Simulation summary

1. B5P3As2 [C2]: PET-MAD-S 1.6 (machine-learned potential) K0 155 GPa
2. L12 Fe3Ge: LDA net magnetic moment μ 1.4 μB per atom; vs expt.: saturation moment per atom 1.65 μB (cubic)